| Formula | Case | Method | Remark | Energy of segregation from the same kind of site in bulk CoSi$_2$ to the most stable site (negative if bound) [eV] |
|---|---|---|---|---|
| S substituting for Si at the Σ3 (112)[1-10] symmetric tilt grain boundary in fluorite CoSi2 | 0.96 solute atoms per nm² | DFT (PBEsol) | not checked against measurements | -0.24 |